First-principles data

compound  space group  functional  result
SrZrSe3  Pnma  PBE  density 5.23 g/cm³; energy above competing phases 28 meV/atom; cohesive energy 4.75 eV/atom
Mo₂MnO₄  Fd-3m, no. 227  r2SCAN+U  density 5.87 g/cm³; energy above competing phases -39 meV/atom